DFT results

Q: What does r²SCAN+rVV10 give for Pm-3m ZrRh3(100) on Pnma Sr2Si(001) (remark: this method failed a lab check: work of separation)?
A: The work per unit area to separate the interface into two free surfaces is 2.80 J/m2.

Task: estimate the r²SCAN+rVV10 result for W2C (111) deposited on MoB (001).
Answer: work per unit area to separate the interface into two free surfaces 4.35 J/m2, minimum distance across the interface d_min 2.07 Å and V_CPD -0.22 eV

Task: estimate the r²SCAN+rVV10 result for P42/mnm IrO2(101) on Cmc21 Mg2PN3(100) (remark: this method failed a lab check: work of separation).
Answer: work per unit area to separate the interface into two free surfaces 2.94 J/m2

Q: What does r²SCAN+rVV10 give for Cmcm Sr2Ta2O7(010) on Pnnm FeSe2(101)?
A: The work per unit area to separate the interface into two free surfaces is 0.37 J/m2, the minimum distance across the interface d_min is 3.13 Å and the interface dipole barrier is 0.24 eV.

Task: estimate the r²SCAN+rVV10 result for PdTe (10-11) deposited on TeO3 (12-32) (remark: this method failed a lab check: work of separation).
Answer: work per unit area to separate the interface into two free surfaces 1.35 J/m2

Task: estimate the r²SCAN+rVV10 result for SiS2 (100) deposited on cubic HfO2 (111).
Answer: work per unit area to separate the interface into two free surfaces 0.17 J/m2, minimum distance across the interface d_min 3.18 Å and interface dipole barrier -0.17 eV

Task: estimate the r²SCAN+rVV10 result for Cu3Al (001) deposited on CaMoO4 (101) (remark: this method failed a lab check: work of separation).
Answer: work per unit area to separate the interface into two free surfaces 0.82 J/m2

Q: What does r²SCAN+rVV10 give for Ni2Si (100) deposited on MoSi2 (001)?
A: The work per unit area to separate the interface into two free surfaces is 4.28 J/m2, the minimum distance across the interface d_min is 2.18 Å and the V_CPD is -0.02 eV.

Q: What does r²SCAN+rVV10 give for the interface between Mo (110) and Ni2Si (210)?
A: The reversible work per unit area to separate the interface into two free surfaces is 4.56 J/m2, the adhesion work (no more than twice the surface energy of the metal) is 4.56 J/m2, the equilibrium contact angle is 69 deg and the interfacial separation is 1.88 Å.

Task: estimate the r²SCAN+rVV10 result for TiSi2 (021) [Cmcm] deposited on Bi (0001).
Answer: work per unit area to separate the interface into two free surfaces 0.83 J/m2, minimum distance across the interface d_min 2.86 Å and V_CPD 0.86 eV

Task: estimate the r²SCAN+rVV10 result for P2/c InNbO4(010) on Fm-3m HfO2(110).
Answer: work per unit area to separate the interface into two free surfaces 1.81 J/m2, minimum distance across the interface d_min 2.04 Å and interface dipole barrier 0.55 eV

Task: estimate the r²SCAN+rVV10 result for Fm-3m Pd(100) on Pa-3 ZnSe2(100) (remark: this method failed a lab check: work of separation).
Answer: work per unit area to separate the interface into two free surfaces 2.33 J/m2

Q: What does r²SCAN+rVV10 give for VN (100) deposited on LaOF (001) (remark: this method failed a lab check: work of separation)?
A: The work per unit area to separate the interface into two free surfaces is 0.99 J/m2.

Q: What does r²SCAN+rVV10 give for the interface between La (111) and Al-terminated Ti2AlN (0001) (remark: this method failed its lab check)?
A: The reversible work per unit area to separate the interface into two free surfaces is 2.41 J/m2, the adhesion work (no more than twice the surface energy of the metal) is 1.70 J/m2 and the equilibrium contact angle is 0 deg.

Task: estimate the r²SCAN+rVV10 result for TmTl (100) deposited on AlGa3N4 (010) [wurtzite (11-20)] (remark: this method failed a lab check: work of separation).
Answer: work per unit area to separate the interface into two free surfaces 3.55 J/m2

Task: estimate the r²SCAN+rVV10 result for CuGaSe2 (101) deposited on ZnSnP2 (101), fit 2.
Answer: reversible work per unit area to separate the interface into two free surfaces 1.17 J/m2, closest atomic contact across the interface 2.17 Å and interface dipole potential step 0.04 eV